Simulation summary

According to r²SCAN, Cu3Pd4 (R-3m) has a mean net atomic charge of Pd from Bader analysis of -0.16 e and a mean net atomic charge of Cu from Bader analysis of 0.22 e.

According to r²SCAN, GaCu6Pd12 (R-3) has a mean net atomic charge of Pd from Bader analysis of -0.19 e, a mean net atomic charge of Cu from Bader analysis of 0.25 e and a mean net atomic charge of Ga from Bader analysis of 0.72 e.

At the r²SCAN level, AuPdMgBa (R3m) shows a mean net atomic charge of Ba from Bader analysis of 1.26 e, a mean net atomic charge of Mg from Bader analysis of 1.46 e, a mean net atomic charge of Pd from Bader analysis of -1.32 e and a mean net atomic charge of Au from Bader analysis of -1.41 e.

At the r2SCAN+rVV10 level, Zr2MgNa2Te6 (C2/m) shows a mean net atomic charge of Na from Bader analysis of 0.85 e, a mean net atomic charge of Mg from Bader analysis of 1.65 e, a mean net atomic charge of Zr from Bader analysis of 1.86 e and a mean net atomic charge of Te from Bader analysis of -1.18 e.

At the r²SCAN level, CaY2Pd3 (P4/mmm) shows a mean net atomic charge of Ca from Bader analysis of 1.34 e, a mean net atomic charge of Y from Bader analysis of 1.66 e and a mean net atomic charge of Pd from Bader analysis of -1.55 e.

According to r²SCAN, NbGaS2 (P-6m2) has a mean net atomic charge of Ga from Bader analysis of 0.37 e, a mean net atomic charge of Nb from Bader analysis of 1.56 e and a mean net atomic charge of S from Bader analysis of -0.97 e.

According to r²SCAN, Ru2TiGe (Fm-3m) has a mean net atomic charge of Ru from Bader analysis of -0.78 e, a mean net atomic charge of Ti from Bader analysis of 1.46 e and a mean net atomic charge of Ge from Bader analysis of 0.10 e.

According to r²SCAN, Ru4NiHf5 (P4/mmm) has a mean net atomic charge of Hf from Bader analysis of 1.54 e, a mean net atomic charge of Ni from Bader analysis of -1.31 e and a mean net atomic charge of Ru from Bader analysis of -1.60 e.

According to r2SCAN+rVV10, Cs3SbTe4 (I-43m) has a mean net atomic charge of Cs from Bader analysis of 0.76 e, a mean net atomic charge of Sb from Bader analysis of 0.56 e and a mean net atomic charge of Te from Bader analysis of -0.71 e.

At the r²SCAN level, ZnMn4Se8 (F-43m) shows a mean net atomic charge of Zn from Bader analysis of 0.81 e, a mean net atomic charge of Mn from Bader analysis of 1.19 e and a mean net atomic charge of Se from Bader analysis of -0.69 e.

At the r²SCAN level, Pt7Mg3 (C2/m) shows a mean net atomic charge of Mg from Bader analysis of 1.65 e and a mean net atomic charge of Pt from Bader analysis of -0.71 e.

According to r2SCAN+rVV10, La6P3TeSe2 (C2/m) has a mean net atomic charge of La from Bader analysis of 1.62 e, a mean net atomic charge of P from Bader analysis of -1.86 e, a mean net atomic charge of Te from Bader analysis of -1.33 e and a mean net atomic charge of Se from Bader analysis of -1.42 e.